First-principles data

* Si₆CGe₅ in Cm: PBE density 3.824 g/cm³, mean distance to the nearest neighbour 2.262 Å, lattice constant a 16.60 Å, lattice constant b 3.808 Å, lattice constant c 7.673 Å, β of the conventional cell 103.1 °
* NaBiZrTiO6 in Cm: PBE density 4.689 g/cm³, mean distance to the nearest neighbour 1.981 Å, lattice constant a 11.09 Å, lattice constant b 5.626 Å, lattice constant c 5.753 Å, β of the conventional cell 112.8 °
* MoO3 in P4/nmm: PBE density 4.015 g/cm³, mean distance to the nearest neighbour 1.802 Å, lattice constant a 5.273 Å, mean distance from Mo to its 5 nearest neighbours 1.863 Å; vs experimental value: MoO3 (Pnma): density = 4.7 g/cm³ (given as relative density)
* Ag₂Cr₃Se₄S₂Te in P3: PBEsol density 6.688 g/cm³, mean distance to the nearest neighbour 2.395 Å, lattice constant a 5.541 Å, lattice constant c 8.210 Å, mean distance from S to its 3 nearest neighbours 2.270 Å, mean distance from Se to its 3 nearest neighbours 2.406 Å
* ordered BiSbSe₀.₅S₁.₅Te in Pm: PBE+D3(BJ) density 6.555 g/cm³, mean distance to the nearest neighbour 2.794 Å, lattice constant a 7.111 Å, lattice constant b 4.100 Å, lattice constant c 9.774 Å, β of the conventional cell 103.9 °
* CsPbIClBr in Pmmm: PBEsol density 4.668 g/cm³, mean distance to the nearest neighbour 3.150 Å, mean distance from Cl to its 2 nearest neighbours 2.800 Å, mean distance from I to its 2 nearest neighbours 3.139 Å
* ordered WNbSe₁.₅S₀.₅Te₂ in P3m1: rVV10 density 7.571 g/cm³, mean distance to the nearest neighbour 2.654 Å, lattice constant a 3.524 Å, lattice constant c 27.18 Å, mean distance from S to its 3 nearest neighbours 2.493 Å, mean distance from Se to its 3 nearest neighbours 2.611 Å
* ordered GaAl₀.₅In₀.₅O₃ in R3: PBEsol density 6.218 g/cm³, mean distance to the nearest neighbour 1.934 Å, lattice constant a 5.089 Å, lattice constant c 13.48 Å, mean distance from Al to its 6 nearest neighbours 1.943 Å, mean distance from In to its 6 nearest neighbours 2.176 Å
* BaSrZrSnO₆ in Pmmm: PBEsol density 6.280 g/cm³, mean distance to the nearest neighbour 2.226 Å, lattice constant a 4.143 Å, lattice constant b 5.813 Å, lattice constant c 5.828 Å, mean distance from Ba to its 12 nearest neighbours 2.929 Å
* scandium indium gallium nitride (Sc₃In₂GaN₆) in C2/m: PBE density 6.097 g/cm³, mean distance to the nearest neighbour 2.224 Å, lattice constant a 10.21 Å, lattice constant b 4.540 Å, lattice constant c 6.439 Å, β of the conventional cell 109.0 °
* ordered Si₀.₃₁₂₅Ge₀.₆₈₇₅ in Pm: r2SCAN density 4.463 g/cm³, mean distance to the nearest neighbour 2.403 Å, lattice constant a 6.827 Å, lattice constant b 3.951 Å, lattice constant c 12.96 Å, β of the conventional cell 90.02 °
* sodium lithium carbide (Na₅LiC₆) in Imm2: r2SCAN density 1.608 g/cm³, mean distance to the nearest neighbour 1.896 Å, lattice constant a 5.322 Å, lattice constant b 12.15 Å, lattice constant c 6.192 Å, mean distance from Li to its 7 nearest neighbours 2.596 Å